Calculated properties

crystal, symmetry, case, theory, result
ordered Ta0.5Nb0.5Ge2, C2/m, "neutral Ta_Nb, 48 atoms/cell", r2SCAN meta-GGA, electronic density of states near the Fermi level (within about 0.4 eV) 0.280 states/eV per atom
BaRhAl6, P4/mmm, "Ga substituting for Al (next to 5 Al), 1 in 24", HSE06 hybrid DFT, electronic density of states near the Fermi level (within about 0.4 eV) 0.305 states/eV per atom
Ti2IrCo2PtAl2, P-4m2, -, HSE06 hybrid DFT, electronic density of states near the Fermi level (within about 0.4 eV) 0.238 states/eV per atom; spin polarisation in the vicinity of the Fermi level 99.48 %; maximum spin magnetic moment on a single atom 1.754 μB
Heusler TiPd2Al, Fm-3m, "Hf_Ti, substitution level 1/8", DFT (PBEsol), electronic density of states near the Fermi level (within about 0.4 eV) 0.721 states/eV per atom
ZrNi2Sb, P6_3/mmc, -, HSE06 hybrid DFT, electronic density of states near the Fermi level (within about 0.4 eV) 0.450 states/eV per atom
Hf2NiAl3, R-3m, "neutral v_Hf, 24 atoms/cell", LAK, electronic density of states near the Fermi level (within about 0.4 eV) 0.621 states/eV per atom
Hf2Nb3TiC6, C2/m, -, DFT (PBEsol), electronic density of states near the Fermi level (within about 0.4 eV) 0.306 states/eV per atom; polycrystalline shear modulus in the Voigt-Reuss-Hill approximation 207.5 GPa; modulus of elasticity (Hill average) 501.4 GPa; isotropic Poisson ratio (VRH) 0.208; aggregate compressional wave velocity VP 7.772 km s⁻¹; polycrystalline transverse sound velocity 4.719 km s⁻¹
Ru5Pt3, Cmm2, "neutral Pt_Ru (next to 6 Pt and 6 Ru), 32 atoms/cell", HSE06 hybrid DFT, electronic density of states near the Fermi level (within about 0.4 eV) 0.949 states/eV per atom
TaWIr6, P4/mmm, "neutral Ta_Ir (site 1 of 2), 32 atoms/cell", DFT (PBEsol), electronic density of states near the Fermi level (within about 0.4 eV) 0.470 states/eV per atom
LiY, Cmmm, -, HSE03, electronic density of states near the Fermi level (within about 0.4 eV) 1.020 states/eV per atom
Ba2MnZn2As2O2, I4/mmm, -, v2-sregTM, electronic density of states near the Fermi level (within about 0.4 eV) 0.218 states/eV per atom; spin polarisation in the vicinity of the Fermi level -48.88 %; maximum spin magnetic moment on a single atom 4.237 μB
Ti4NiAg, P4/mmm, -, r2SCAN+rVV10, electronic density of states near the Fermi level (within about 0.4 eV) 0.698 states/eV per atom